Computed values

Within r2SCAN+rVV10, the reaction HfCp(OMe)3 → Hf(C5H5)(OMe)2* + OMe* (HfCp(OMe)3 = (cyclopentadienyl)trimethoxohafnium) at a full inhibitor layer of butanethiol (bound by BuSH → C4H9S* + ½ H2; 6.1 per nm²) on clean (110) surface of tungsten (1.48 nm² periodic slab model) (remark: not checked against measurements; from a constrained structure, not a true saddle; the inhibitors move aside, over an unknown barrier) is found to have an apparent activation energy relative to the separated reactants of 7.32 eV, a barrier height measured from the adsorbed state of 7.77 eV and an E_TS(inhibited) − E_TS(uninhibited), each at its best site of 10.63 eV. Within r2SCAN+rVV10, the reaction Mo(CO)6 → Mo(CO)5* + CO* at a full inhibitor layer of aniline (bound by aniline → C6H6N* + ½ H2; 4.5 per nm²) on pristine (100) surface of TiN (1.78 nm² periodic slab model) (remark: not checked against measurements; from a constrained structure, not a true saddle; the inhibitors move aside, over an unknown barrier) is found to have an apparent activation energy relative to the separated reactants of 3.76 eV, a barrier height measured from the adsorbed state of 4.09 eV and an E_TS(inhibited) − E_TS(uninhibited), each at its best site of 4.85 eV. The reaction Ta(NtBu)(NMe2)3 → Ta(NtBu)(NMe2)2* + NMe2* (Ta(NtBu)(NMe2)3 = (tert-butylimido)tris(dimethylamido)tantalum) at a full inhibitor layer of butanethiol (bound by BuSH → C4H9S* + ½ H2; 5.7 per nm²) on clean (0001) surface of ruthenium (1.57 nm² periodic slab model) was studied in optB88-vdW//r2SCAN+rVV10 (remark: not checked against measurements; a surface atom is drawn up, over an unknown barrier; from a constrained structure, not a true saddle), where its apparent activation energy relative to the separated reactants equals 6.23 eV, its barrier height measured from the adsorbed state equals 7.21 eV and its E_TS(inhibited) − E_TS(uninhibited), each at its best site equals 9.16 eV. Within HSE06-D3(BJ)//r2SCAN+rVV10, the reaction Ru(tmm)(CO)3 → Ru(tmm)(CO)2* + CO (Ru(tmm)(CO)3 = tricarbonyl(trimethylenemethane)ruthenium) at a full inhibitor layer of ethanol (bound by EtOH + OH* → C2H5O* + H2O; 4.5 per nm²) on hydroxylated m-ZrO2(-111) surface (4.5 bridging OH/nm²) (1.33 nm² periodic slab model) (remark: not checked against measurements; a higher saddle may lie on the way; from a constrained structure, not a true saddle; the constraint may raise the top) is found to have an apparent activation energy relative to the separated reactants of 2.78 eV, a barrier height measured from the adsorbed state of 3.35 eV and an E_TS(inhibited) − E_TS(uninhibited), each at its best site of 2.07 eV. Within optB88-vdW//r2SCAN+rVV10, the reaction [C4H9S]* + Si(OH)(OtBu)3 → OH* + [C4H9S]Si(OtBu)3 (Si(OH)(OtBu)3 = tris(tert-butoxy)(hydroxy)silane) at a full inhibitor layer of butanethiol (bound by BuSH → C4H9S* + ½ H2; 5.9 per nm²) on bare Mo(110) (1.54 nm² cell) (remark: not checked against measurements; a surface atom is drawn up, over an unknown barrier; an inhibitor lifts off the surface, over an unknown barrier; from a constrained structure, not a true saddle) is found to have an apparent activation energy relative to the separated reactants of 7.92 eV and a barrier height measured from the adsorbed state of 8.81 eV. Within ωB97M-V//r2SCAN+rVV10, the reaction O-[C3H9Si]* + ZrCl4 → O-ZrCl3* + [C3H9Si]Cl at a full inhibitor layer of (dimethylamino)trimethylsilane (bound by SiMe3(NMe2) + H* → SiC3H9* + C2H7N; 2.5 per nm²) on amorphous HfO2 surface bearing 6.7 OH groups per nm² (1.19 nm² periodic slab model) (remark: not checked against measurements; one patch of a glass that a learned potential made) is found to have an apparent activation energy relative to the separated reactants of -0.39 eV, a barrier height measured from the adsorbed state of 1.16 eV, a ΔE_rxn (separated reactants → adsorbed products) of -1.58 eV and a reaction energy to the fully separated products, referenced to the separated reactants of -1.10 eV. The reaction HfCl4 → HfCl3* + Cl* at a full inhibitor layer of p-toluidine (bound by toluidine → C7H8N* + ½ H2; 4.0 per nm²) on clean (111) surface of copper (1.48 nm² periodic slab model) was studied in optB88-vdW//r2SCAN+rVV10 (remark: not checked against measurements; the inhibitors move aside, over an unknown barrier; the top may be a constrained point on the way into the layer), where its apparent activation energy relative to the separated reactants equals 0.67 eV and its E_TS(inhibited) − E_TS(uninhibited), each at its best site equals 1.38 eV. The reaction Mo(PhEt)2 → Mo(PhEt)* + PhEt (Mo(PhEt)2 = bis(ethylbenzene)molybdenum) on 4H-SiC(0001), with one OH on each top Si atom (0.98 nm² cell) was studied in HSE06-D3(BJ)//r2SCAN+rVV10 with a ωB97M-V cluster correction (remark: r2SCAN+rVV10 missed its lab check on barriers; a lower path may exist; crowded by its periodic images; on the hexagonally stacked one of this polytype's two terraces; the path was followed in a higher electronic state; the saddle covers only part of the step; the saddle may be that of another motion), where its apparent activation energy relative to the separated reactants equals 1.26 eV.